First-principles data

When an In atom (with a share of the trapped electrons; neighbours O at 2.14 and 2.33 Å; nearest metal Zn at 3.24 Å; 2.86 Å from the defect) at interstitial H (charge -1; as a hydroxyl; nearest metals Ga at 2.3 Å, In at 2.8 Å, In at 2.9 Å, In at 3.2 Å and In at 3.3 Å) in InGaZnO4 in the amorphous phase is calculated with DFT-r2SCAN (remark: such values missed their lab check, which had only other elements; a learned potential made the glass; it may ionize in a larger cell; metals trap two of the electrons, and in HSE06 such forms are almost never as stable as charge +1), the ¹¹⁵In C_Q is -365 MHz and the asymmetry η_Q of the quadrupole coupling tensor is 0.79.